{"compound": "Ba2MoO3F4", "space_group": "Cc", "method": "DFT (r2SCAN)", "powder d [pm/V]": 3.33, "largest d with pump and harmonic polarised alike [pm/V]": 7.17, "Miller ratio [pm/V]": 0.362}
{"compound": "BeSnN2", "space_group": "Pna2_1", "method": "DFT (r2SCAN)", "powder d [pm/V]": 2.02, "largest d with pump and harmonic polarised alike [pm/V]": 3.36, "Miller ratio [pm/V]": 0.016}